Computed values

crystal	space group	case	theory	remark	result
gadolinium–silicon co-doped tetragonal Hf0.5Zr0.5O2 (P42/nmc), on 12.5% and 6.25% of cation sites respectively, with 3.12% of O sites vacant as compensation	-	0 GPa, Hf13Zr13Gd4Si2O62 quasirandom supercell, single configuration	r²SCAN+rVV10	the tetragonal cell is distorted, and is tetragonal only on average	density 8.005 g/cm³; effective polar phonon frequency 255 cm-1
transition state of the gas-phase reaction Hf(CH3O)3Cp + SiH(OSiH3)3 → HfH(CH3O)3 + Si(OSiH3)3(cyclo[CHCHCHCHCH])	-	singlet path; second reactant: a molecular model of a hydride; surface modeled: silica	ωB97X-D3(BJ)	another of the model's groups binds in the highest saddle, which may lie too low	C-Si Mayer bond order (additional bond between the two reactants) 0.25; total Hirshfeld charge on the first reactant's atoms 0.04 e
amorphous In-Ga-O with In:Ga = 1:2	-	O atom (bonded to 1 In and 2 Ga; 3.21 Å from the defect) at interstitial H (charge +1; as a hydroxyl; nearest metals Ga at 2.4 Å, Ga at 2.4 Å, Ga at 3.0 Å, Ga at 3.1 Å and In at 3.4 Å)	r2SCAN	not checked against measurements; a learned potential made the glass; without the cell's charged background, about 0.2 eV higher per unit of positive charge; with the core hole its sign may differ	initial-state O 1s binding-energy shift (relative to its element's mean in the defect-free film) -0.15 eV; initial-state O 1s binding-energy shift (relative to the same atom without the defect) 0.07 eV
encounter complex in the gas-phase protolytic reaction of Ti(NH2)2I2 with NH3 yielding Ti(NH2)3I and HI	-	S = 0	ωB97X-D3(BJ)	-	H-I distance (bond that the reaction forms) 3.19 Å; H-I Mayer bond order (bond that the reaction forms) 0.00
amorphous In-Ga-Zn-O (In:Ga:Zn = 2:1:3)	-	hydroxyl's O at interstitial H (charge +1)	r²SCAN with a full core hole	such values missed their lab check; a learned potential made the glass; some sites include a lasting rearrangement of the glass	shift of the onset of the O K-edge absorption (relative to the same atom without the defect, mean over 29 sites) 1.77 eV; shift of the onset of the O K-edge absorption (relative to the same atom without the defect, lowest of 29 sites) 1.03 eV; shift of the onset of the O K-edge absorption (relative to the same atom without the defect, highest of 29 sites) 2.54 eV; scatter (1σ) of the shift of the onset of the O K-edge absorption (over 29 sites) 0.32 eV; shift of the onset of the O K-edge absorption (relative to the same atom without the defect, mean over the 8 sites where it's bonded to 2 In and 1 Zn) 1.74 eV; shift of the onset of the O K-edge absorption (relative to the same atom without the defect, mean over the 3 sites where it's bonded to 3 In) 2.07 eV
the reaction SiH2Cl2* → SiH2Cl* + Cl* on Si-terminated CoSi2(111) precovered with 5.4 Co per nm²	-	1.12 nm² cell	harmonic transition-state theory on r²SCAN+rVV10//rev-vdW-DF2	the same calculation in rev-vdW-DF2 missed its lab check on clean surfaces' barriers; may include the slab's own magnetism; an adsorbed state may be short-lived; it may split as it lands; the barrier may be far too high, as the path may not begin at the reactant's lowest pose; the program warned about an electronic state	log10 of the forward rate constant in s⁻¹ (200 °C) -7.8; log10 of the forward rate constant in s⁻¹ (300 °C) -4.2; log10 of the forward rate constant in s⁻¹ (400 °C) -1.6
cubic InP	F-43m	substitutional Ga on the P site (Ga_P), charge +3, spin 1/2, about Cs symmetry, nucleus: P with 4 In at 2.54 to 2.56 Å, 7.23 Å from the atom with the most spin, mean of 2 alike	r²SCAN on HSE06 geometries	this charge is never the stable one; the isotropic part lacks core polarization	isotropic ³¹P hyperfine coupling a 23.5 MHz; axial ³¹P hyperfine coupling b (A∥ = a + 2b) 6.32 MHz
clean (-111) face of m-HfO2	-	reaction BCl3 → BCl2* + Cl* (dissociative adsorption), 1.31 nm² supercell	r²SCAN+rVV10	-	theoretical gap of the thin slab with its surface states (before the step) 4.52 eV; theoretical gap of the thin slab with its surface states (at the transition state) 4.54 eV; theoretical gap of the thin slab with its surface states (with the products adsorbed) 4.33 eV
the reaction Ir(hfac)(CO)2* → Ir(CF3C(O)CC(CF3)O)(CO)2* + H* on Ir(211) precovered with 7.7 O per nm²	-	1.82 nm² cell, hfac: hexafluoroacetylacetonate	optB88-vdW//rev-vdW-DF2	the same calculation in rev-vdW-DF2 missed its lab check on clean surfaces' barriers; the barrier may be far too high, as the path may not begin at the reactant's lowest pose; it binds differently on the clean surface	energy of the transition state less that on the clean surface, both relative to the gas 3.84 eV
antipolar orthorhombic Pbca Hf0.5Zr0.5O2	-	lattice-matched to the polar phase's (011) plane under +1% biaxial strain, own minimum-energy orientation, cation disorder from a single Hf16Zr16O64 SQS	LDA	not checked against measurements	theoretical band gap 3.9 eV
alpha-Al2O3	R-3c	La on Al's site, in its lowest form at each charge	HSEsol	not checked against measurements	transition level above valence band (+1/0) 0.76 eV; pressure coefficient of the transition level's height above the valence band (+1/0) -3 meV/GPa; pressure coefficient of the transition level's depth below the conduction band (+1/0) 52 meV/GPa
amorphous Ga-Zn oxide (Ga:Zn = 2:1)	-	Ga atom (neighbours O at 1.78, 1.80 and 1.80 Å; nearest metal Zn at 2.99 Å; 2.55 Å from the defect) at an O vacancy (charge +2; the missing O was bonded to 3 Ga and 1 Zn; nearest metals Ga at 2.4 Å, Ga at 2.4 Å, Ga at 2.5 Å, Zn at 2.7 Å and Zn at 3.0 Å)	HSE06 on r²SCAN geometries	such values missed their lab check; a learned potential made the glass; includes a lasting rearrangement of the glass	quadrupole coupling C_Q of ⁷¹Ga 59.5 MHz; field-gradient asymmetry η 0.40
Cu	Fm-3m	ordered W-for-Cu substitution (1 per 16 Cu sites), Cu15W, no net charge, symmetry Im-3m, stretched along [110], other stresses zero	RPBE	not checked against measurements; earlier instabilities weren't tested	ideal tensile strength (first peak of the true stress) 4.04 GPa; engineering tensile strain at the peak stress 7.5 %; change in the ideal tensile strength from the pure host's -8.9 %
CH3CCCCH2* → CH3CC* + CH2C* on the Al/Rh-terminated RhAl(110) surface with 15.8 preadsorbed Al atoms/nm²	-	surface cell area 1.01 nm²	harmonic transition-state theory on rev-vdW-DF2	this method missed its lab check on clean surfaces' barriers; the surface itself rearranges; only an estimate, as no saddle converged	log10 of the forward rate constant in s⁻¹ (200 °C) 0.7; log10 of the forward rate constant in s⁻¹ (300 °C) 2.8; log10 of the forward rate constant in s⁻¹ (400 °C) 4.3; log10 of the backward rate constant in s⁻¹ (300 °C, per site at unit coverages) 3.2
diamond-cubic Ge	-	S-Si pair (S_Ge–Si_Ge), at the measured lattice, charge +1, spin 1/2, about Cs symmetry, nucleus: Ge with 4 Ge at 2.42 to 2.44 Å, 2.42 Å from the atom with the most spin	r²SCAN on HSE06 geometries	-	net spin on the atom (in its Voronoi cell) 0.035 electrons
Ta72N18O10 (amorphous)	-	melt-quench model, fixed atomic positions	PBEsol + Kubo-Greenwood	the same calculation in r2SCAN missed its lab check on glasses; a learned potential made the glass	residual resistivity 191 μΩ cm
ceria (CeO2)	Fm-3m	Bi on Ce's site, with the pure elements as reservoirs	r²SCAN with HSE06 band edges	not checked against measurements	formation energy with Fermi level in mid gap 8.32 eV; most stable charge with Fermi level in mid gap -1 e
freestanding GaN thin film with (0001) orientation and 7 cation layers derived from the wurtzite structure (P63mc)	-	2×2 cell of 35 Å², terminated by 3 OH⁻ (positive face) and 3 H⁺ (negative face), with 1 Ga replaced by Y in the surface cation layer at the positive face	LDA on r²SCAN+rVV10 geometries	the same calculation in r2SCAN+rVV10 missed its lab check	segregation energy from the film's middle (negative if favorable) -3.353 eV per Y
Nb	Im-3m	substitutional Ti on the Nb site at the 1/2⟨111⟩ edge dislocation, 1/2⟨111⟩(110) slip system, dislocation line along ⟨112⟩, one defect every 8.0 Å along the dislocation	PBEsol	-	distance from Ti to its nearest atom (in the bulk) 2.84 Å; Löwdin charge of Ti (in the bulk) 0.40 e
intermediate species in the vapor-phase ligand exchange of WHF5 with AlH3 producing WH2F4 and AlH2F	-	2S+1 = 1, both reactant-side and product-side bonds present	ωB97X-D3(BJ)	-	Al-F distance (bond that the reaction forms) 1.78 Å; Al-F Mayer bond order (bond that the reaction forms) 0.67
NbB2	P6/mmm	Ag on B's site	PBEsol on r²SCAN geometries	not checked against measurements	solution energy (against bulk Ag and bulk B) 4.74 eV
ZrO2(-111) (monoclinic, hydroxylated, bridging OH at 4.5 nm⁻²)	-	surface O atom (bonded to H and Zr; accepting an H bond from N, accepting an H bond from O; 0.4 Å above the adsorbate-free surface's top heavy atom) beside intact adsorbed NH3, surface coverage 0.75 nm⁻²	r²SCAN+rVV10	a bond of the surface opens	bond length O-H 0.96 Å; bond length O-Zr 2.07 Å; hydrogen-bond length from H to its acceptor (accepted from O) 2.08 Å; hydrogen-bond length from H to its acceptor (accepted from N) 1.98 Å
gas-phase ion-pair formation e⁻ + HfBr(NMe2)3 → HfBr(NMe2)2⁻ + NMe2⁺ (rearranged) + e⁻	-	-	ωB97M-V//ωB97X-D3(BJ)	not checked against measurements	thermochemical threshold energy at 0 K 9.51 eV
Q³ α-cristobalite SiO2(101) surface (4.9 SiOH nm⁻²)	-	band of the O-H stretch of OH bonded to La (one mode per cell) at the reacting site before the step La-O-H* + HfCl4 → La-O-HfCl3* + HCl (earlier: LaCp3 binds at O-H and loses Cp as CpH, then H2O replaces the grafted group's Cp with OH, releasing CpH (twice)), cell area 1.6 nm²	r²SCAN+rVV10	such values missed their lab check in r2SCAN+rVV10; other bonds also changed, which the equation doesn't show	harmonic wavenumber 3865 cm-1; anharmonic wavenumber (Morse estimate) 3677 cm-1; harmonic wavenumber with D in place of H 2815 cm-1
the gas-phase ligand exchange Nb(CH3)3Cl2 + SiH3N(CH3)2 → Nb(N(CH3)2)(CH3)3Cl + SiH3Cl	-	-	CCSD(T)//ωB97X-D3(BJ)	not checked against measurements	reaction enthalpy at 298 K 11.1 kJ/mol
bare Mo(110)	-	Cl atom (in Cl2W; bonded to W) of reacted WCl6 (split into Cl2W (on Mo) and 4 × Cl (on Mo)), coverage 0.89 per nm²	PBEsol ΔSCF on r²SCAN+rVV10 geometries	not checked against measurements; other products may be lower	core-level Cl 2p3/2 binding-energy shift (relative to Cl bonded to W in gaseous WCl6, after adding the adsorbate-free surface's work function) -2.48 eV
surface reaction AlFI3* → AlI3* + F* on aluminum-terminated D023-ZrAl3(110)	-	-	rev-vdW-DF2	DFT didn't follow the whole path	Al-F distance in the transition state (breaking bond) 1.68 Å; magnitude of the transition state's imaginary frequency (rigid slab) 81 cm-1; net Bader charge on the adsorbate in the transition state -0.97 e; zero-point correction to the forward barrier -0.02 eV
clean (110) surface of RuAl	-	C atom (bonded to H, 2 C and Ru, and to Ru of the surface) of intact adsorbed (2,4-dimethylpentadienyl)(ethylcyclopentadienyl)ruthenium, surface coverage 1.00 nm⁻²	r²SCAN ΔSCF on r²SCAN+rVV10 geometries	its lab check passed, but had no case like this; partly dissociated, with a bond stretched by over 18%	core-level C 1s binding energy (from the Fermi level, calibrated to one measured line) 284.86 eV
amorphous Ga-Zn oxide (Ga:Zn = 5:1)	-	Ga atom (bonded to 5 O; to 4 O without the defect; 2.39 Å from the defect) at interstitial H (charge +1; as a hydroxyl; nearest metals Ga at 2.4 Å, Ga at 2.4 Å, Ga at 2.8 Å, Zn at 2.9 Å and Ga at 3.0 Å)	LAK on r²SCAN geometries	such values missed their lab check; a learned potential made the glass; the sign means little, as η is near 1	quadrupole coupling C_Q of ⁷¹Ga -10.9 MHz
clean Pd(111)	-	ordered monolayer of the carboxylic acid C9H18O2 (R-COOH → RCOO* + ½ H2, R = octyl), surface density 4.36 molecules per nm², 2 in each cell	r²SCAN+rVV10 on rev-vdW-DF2 geometries	not checked against measurements; r2SCAN+rVV10's magnetism here may be an artefact	reaction energy per molecule (from the uncoated surface and the gas, negative if favourable) -1.06 eV; work function of the uncoated surface 5.34 eV
FeSi-type RuSi	P213	interstitial Pd	DD-RSH-CAM	a lower state may be missing; a charge may not be stable; a further charge may be stable; this method missed its lab check	lowest stable charge -1 e
short-circuited Pd(111)/wurtzite Ga0.67Sc0.33N(0001)/Pd(111) capacitor	-	single-domain ordered-alloy slab with 8 cation planes, minority cations forming zigzag chains, fcc palladium strained to fit the slab, atomically abrupt interfaces	RPBE on r²SCAN+rVV10 geometries	the same calculation in r2SCAN+rVV10 missed its lab check; includes any change in the interface's bonding	change in the electron barrier on polarization switching (pointing away from the electrode minus toward it) 0.16 eV